DFT results

Within vdW-DF-C09, tetragonal W8V3Ti (P-4m2, tetragonal) is found to have an electronic DOS in a window of about ±0.4 eV centered on the Fermi energy of 1.079 states/eV per atom, a degree of spin polarisation around EF of 13.65 % and a largest on-site spin moment of 0.708 Bohr magnetons.
cubic ZnAuAs (F-43m, cubic) was studied in DFT (PBEsol), where its electronic DOS in a window of about ±0.4 eV centered on the Fermi energy equals 0.320 states/eV per atom.
monoclinic Sn3Ge5Pb6 (Cm, monoclinic) was studied in DFT-LDA, where its electronic DOS in a window of about ±0.4 eV centered on the Fermi energy equals 0.183 states/eV per atom.
orthorhombic PtSi (Pmmn, orthorhombic) was studied in PBEsol+SOC, where its electronic DOS in a window of about ±0.4 eV centered on the Fermi energy equals 0.258 states/eV per atom.
Within r2SCAN+rVV10, trigonal Ta2Mo2S3Te5 (P3m1, trigonal) is found to have an electronic DOS in a window of about ±0.4 eV centered on the Fermi energy of 0.350 states/eV per atom, a degree of spin polarisation around EF of -5.55 % and a largest on-site spin moment of 0.412 Bohr magnetons.
monoclinic CdAlAg10 (C2/m, monoclinic) was studied in LAK, where its electronic DOS in a window of about ±0.4 eV centered on the Fermi energy equals 0.262 states/eV per atom.
tetragonal Cu2YAs2Te2O4 (I4/mmm, tetragonal) was studied in HSE06+D3(BJ), where its electronic DOS in a window of about ±0.4 eV centered on the Fermi energy equals 0.132 states/eV per atom.
Within r2SCAN meta-GGA, MgCdB4 (Fmmm) is found to have an electronic DOS in a window of about ±0.4 eV centered on the Fermi energy of 0.211 states/eV per atom and an E − E(Pmmm ordering) of -1.768 meV atom⁻¹.
tetragonal GaZnFe2 (I4/mmm, tetragonal) was studied in HSE06 hybrid DFT, where its electronic DOS in a window of about ±0.4 eV centered on the Fermi energy equals 0.257 states/eV per atom and its largest on-site spin moment equals 2.920 Bohr magnetons.
Within SOGGA, monoclinic Lu6Se5 (C2/m, monoclinic) (ε_biax = +0.8% in the (001) plane) is found to have an electronic DOS in a window of about ±0.4 eV centered on the Fermi energy of 0.557 states/eV per atom.
Within HSEsol, tetragonal Mo5Ge3 (I4/mcm, tetragonal) (ε = -2.25% along [110], all other strain components zero) is found to have an electronic DOS in a window of about ±0.4 eV centered on the Fermi energy of 0.492 states/eV per atom.
Within DFT-LDA, orthorhombic Ni3GeS4 (Fmm2, orthorhombic) is found to have an electronic DOS in a window of about ±0.4 eV centered on the Fermi energy of 0.781 states/eV per atom.
PbSi7C3Ge5 (R3m) (at 12 GPa) was studied in r2SCAN+SOC, where its electronic DOS in a window of about ±0.4 eV centered on the Fermi energy equals 0.103 states/eV per atom.
Within DFT (PBEsol), Ni5Si (Cmmm) (spins alternating (100) planes) is found to have an electronic DOS in a window of about ±0.4 eV centered on the Fermi energy of 1.206 states/eV per atom, a largest on-site spin moment of 0.000 Bohr magnetons and a total energy relative to the FM-initialised calculation of 0.10 meV per Ni atom.
monoclinic Pd7NiB4 (Cm, monoclinic) (-2.4% axial strain in the [001] direction) was studied in DFT (PBEsol), where its electronic DOS in a window of about ±0.4 eV centered on the Fermi energy equals 0.287 states/eV per atom, its strain-induced change in total energy equals 4.790 meV atom⁻¹ and its axial stress under uniaxial loading (tensile positive) equals -5.270 GPa.
monoclinic InAg6Ni3Sb (Cm, monoclinic) (ε = +1% along [010], all other strain components zero) was studied in HSE06 hybrid DFT, where its electronic DOS in a window of about ±0.4 eV centered on the Fermi energy equals 0.321 states/eV per atom.